## VWSi₄ (#65), (010) facet, 15.6-Å-thick slab
PBE results
work function: 4.39 eV

## InGaAl₂O₆ (#146)
HSE06@PBE results
calculated largest spacing between adjacent energy levels near the Fermi level: 4.948 eV
calculated energy gap between occupied and unoccupied states: 4.948 eV

## FeNi₃B₂ (#42)
PBEsol results
remark: not the ground state
heat of formation: -0.31 eV atom⁻¹

## SiGeC2 (P-4m2), B substituting for C (next to 4 Si), 1 in 16
PBEsol results
ΔE_sub: 1.85 eV

## FeB-type TiSi
optB86b-vdW results
DOS within ~0.2 eV of EF: 0.300 states/eV per atom

## Mo₇W (#229), Au dopant on a W site, 1 in every 4 substituted
PET-MAD-S 1.6 (machine-learned potential) results
ΔE_sub: 1.33 eV

## Sc₆Al₃InN₁₀ (#38)
PBE results
heat of formation: -1.35 eV atom⁻¹

## NiSnSb₂ (#160), (11-20) facet, 4.2-Å-thick slab
PBEsol results
E_surf: 0.59 J m-2

## Pb3S2Se (P-3m1), Te substituting for Se, 1 in 4
LDA results
lattice parameter a: 4.192 Å
mean dopant-site bond length (CN = 6): 3.105 Å
per-atom volume change ΔV/V0: 1.257 %

## LiGaAsI (R3m), (11-20) surface, 12.4 Å film
HSE06@PBE results
calculated smallest direct gap: 1.730 eV

## TiTaSi2 (Immm), (100) surface, 3.6 Å film
PBE results
remark: doubtful
DOS within ~0.2 eV of EF: 0.975 states/eV per atom

## Ti₂Ag (#139), (110) facet, 8.1-Å-thick slab
LDA (VWN) results
DOS within ~0.2 eV of EF: 1.448 states/eV per atom

## Al₃P₂As (#44)
PBEsol results
volume per atom: 21.2 Å³/atom

## Hf₂InC MAX phase, (10-10) facet, 5.8-Å-thick slab
PBE results
work function: 4.17 eV

## SnGeO₄ (#14), (010) facet, 4.6-Å-thick slab
revPBE results
ionization potential: 7.82 eV

## NaLaO2 (R-3m)
PBEsol results
volume per atom: 15.9 Å³/atom

## Nb₃AsP₂ (#8)
r²SCAN results
calculated energy band gap: 0.00 eV

## Y2GeI2 (R-3m), sheet, 2 layers
PBE+D3(BJ) results
ionization potential: 4.48 eV

## LiAsF₆ (#148)
HSE06@PBE results
calculated largest spacing between adjacent energy levels near the Fermi level: 7.648 eV
calculated energy gap between occupied and unoccupied states: 7.648 eV

## thortveitite-type In₂Ge₂O₇, (110) facet, 15.7-Å-thick slab
PBEsol results
calculated smallest direct gap: 1.784 eV
experimental value: bulk In2Ge2O7 (C2/m): band gap = 4.43 eV

## Zr₄N₄Cl₃I, two-dimensional crystal
PBEsol results
remark: doubtful
ionization potential: 6.54 eV

## InSbY₃Al₃N₈ (#6)
PBEsol results
remark: doubtful: it includes the strain energy of another functional's geometry
energy of mixing ΔE_mix (reference states: In₂Y₃Al₃N₈ and Sb₂Y₃Al₃N₈, both in space group Pm): -4.062 meV atom⁻¹

## SrCu₂As₂ (#69)
revTPSS results
DOS within ~0.4 eV of EF: 0.373 states/eV per atom

## wurtzite AlP, (10-10) facet, 10.0-Å-thick slab
PBE0@PBE results
electron affinity: 3.31 eV